Calculated properties

rearranged OH-terminated amorphous InGaZnO₄ with 3.4 OH/nm² replaced by Cl, simulation cell with a 1.16 nm² cross-section parallel to the surface by r²SCAN+rVV10 (remark: a rebuilt layer, which a real surface needn't reach; from a provisional projection; one patch of a glass that a learned potential made) → pre-modification mean ICOHP of the back bonds to O that survive, at surface Ga that becomes bonded to 1 added Cl -5.78 eV, final-state average ICOHP of the unbroken back bonds to O of surface Ga atoms having 1 added Cl neighbours -5.94 eV